{"compound": "a free-standing (111) film of 5 cation layers cut from polar orthorhombic (Pca21) ZrO2", "system": "polar axis c, at -3% biaxial strain, with 1 × (OH⁻ added on the positive face and H⁺ added on the negative face) per 43 Å² cell", "method": "r²SCAN+rVV10", "remark": "not checked against measurements", "mean bond length in cation layer 1 (counted from the polarization's positive face) [Å]": 2.129, "mean bond length in cation layer 2 (counted from the polarization's positive face) [Å]": 2.127, "mean bond length in cation layer 3 (counted from the polarization's positive face) [Å]": 2.125, "mean bond length in cation layer 4 (counted from the polarization's positive face) [Å]": 2.124, "mean bond length in cation layer 5 (counted from the polarization's positive face) [Å]": 2.106}
{"compound": "unsupported 5-cation-layer Hf0.5Zr0.5O2 (101) slab cleaved from the tetragonal P42/nmc phase", "system": "orientation given in the axes of a 3.6 × 3.6 × 5.2 Å cell, Hf planes alternating with Zr planes, 2 H2O per surface, in-plane cell area 45 Å²", "method": "r²SCAN+rVV10", "remark": "not checked against measurements; it may have no barrier to the lower form; sensitive to the arrangement of H; only metastable", "mean bond length in cation layer 1 (counted from the face with the higher vacuum level) [Å]": 2.121, "mean bond length in cation layer 2 (counted from the face with the higher vacuum level) [Å]": 2.135, "mean bond length in cation layer 3 (counted from the face with the higher vacuum level) [Å]": 2.143, "mean bond length in cation layer 4 (counted from the face with the higher vacuum level) [Å]": 2.138, "mean bond length in cation layer 5 (counted from the face with the higher vacuum level) [Å]": 2.116}
{"compound": "unsupported 8-cation-layer HfO2 (100) slab cleaved from the tetragonal P42/nmc phase", "system": "indexed with a = 3.6 Å, b = 3.6 Å, c = 5.2 Å, coverage of 3 HCl per 37 Å² on each surface", "method": "r²SCAN+rVV10", "remark": "not checked against measurements", "mean bond length in cation layer 1 (counted from the surface, mean of both faces) [Å]": 2.195, "mean bond length in cation layer 2 (counted from the surface, mean of both faces) [Å]": 2.168, "mean bond length in cation layer 3 (counted from the surface, mean of both faces) [Å]": 2.151, "mean bond length in cation layer 4 (counted from the surface, mean of both faces) [Å]": 2.146}